Calculated properties

Within PBE+D3(BJ), hexagonal ZnSiN2 in P-6m2 is found to have an electronic density of states near the Fermi level (within about 0.2 eV) of 0.273 states/eV per atom and an average Fermi velocity of 5.127 10⁵ m/s.
Within WC, monoclinic NbW3Se6Te2 in Pm (remark: doubtful: it includes the strain energy of another functional's geometry) is found to have a formation energy from the elements of -0.5 eV/atom.
monoclinic Ti3CrCN3 in Cm (-3% strain along [001], no Poisson relaxation) was studied in CHGNet 0.3.0 (machine-learned potential), where its strain energy Es equals 8.997 meV per atom and its uniaxial normal stress (compression negative) equals -10.94 GPa.
Within PBE, monoclinic TaW in P2/m is found to have a shortest W–X distance (X any atom) of 2.710 angstrom.
Within PBEsol, tetragonal FeGa2Te4 in P-42m ((001) plane strained biaxially by +3%, remaining dimensions unchanged) (remark: not the ground state) is found to have an electronic density of states near the Fermi level (within about 0.2 eV) of 0.449 states/eV per atom, a spin polarization around the Fermi energy of -69.83 %, a maximum local spin moment of 3.077 μB, a strain energy Es of 11.91 meV per atom and a mean in-plane stress σ∥ (positive = tensile) of 2.115 GPa.
Within PBE+U, trigonal LiAgMnF6 in P-3 is found to have a lattice constant a of 5.623 angstrom and a lattice parameter c of 8.676 angstrom.
orthorhombic CsGe3P3 in Pmc21 was studied in LDA, where its mh* (harmonic average over directions) equals 1.022 m_0.
orthorhombic CsMnTiF6 in Imma was studied in PBE+U, where its net spin moment equals 0.4 Bohr magnetons per atom.